Computed values

Q: What does DFT (PBEsol) give for a (11-20) slab of AlInO3 (space group R3c, #161) (film 5.2 angstroms in thickness)?
A: The mean distance to the nearest neighbour is 1.912 Å, the distance between the film's outermost nuclei is 4.343 Å and the shortest distance between two atoms is 1.833 Å.

Q: What does PBE+D3(BJ) give for a freestanding sheet of PtHfSe2Te2 (space group Pm, #6) (1 layer thick)?
A: The mean distance to the nearest neighbour is 2.608 Å, the height between the outermost atoms is 3.618 Å, the lattice constant a is 3.817 Å and the lattice constant b is 6.245 Å.

Task: estimate the DFT (PBE) result for the (0001) surface of C40 CrSi2 (space group P6222) (6.4 Å film) (remark: doubtful).
Answer: mean distance to the nearest neighbour 2.417 Å, distance between the film's outermost nuclei 4.351 Å and shortest distance between two atoms 2.344 Å

Q: What does DFT (PBE) give for a (111) slab of L12-ordered Fe3Pt (film 4.3 angstroms in thickness)?
A: The mean distance to the nearest neighbour is 2.601 Å, the distance between the film's outermost nuclei is 2.156 Å and the shortest distance between two atoms is 2.588 Å.

Task: estimate the DFT (r2SCAN) result for the (010) surface of BeHgZnTe3 (space group Cm) (6.4 Å film).
Answer: mean distance to the nearest neighbour 2.515 Å, distance between the film's outermost nuclei 4.877 Å and shortest distance between two atoms 2.375 Å

Task: estimate the DFT (PBEsol) result for a (010) slab of VTiSi4 (space group Amm2, #38) (film 6.9 angstroms in thickness).
Answer: mean distance to the nearest neighbour 2.440 Å, distance between the film's outermost nuclei 5.568 Å and shortest distance between two atoms 2.380 Å

Task: estimate the DFT (PBEsol) result for the (010) surface of Cd2SnO4 (space group Pbam) (10.0 Å film).
Answer: mean distance to the nearest neighbour 2.101 Å, distance between the film's outermost nuclei 8.633 Å and shortest distance between two atoms 2.040 Å

Task: estimate the DFT (PBEsol) result for the (100) surface of Sc2AlN3 (space group Cmc21) (10.6 Å film).
Answer: mean distance to the nearest neighbour 1.965 Å, distance between the film's outermost nuclei 8.719 Å and shortest distance between two atoms 1.902 Å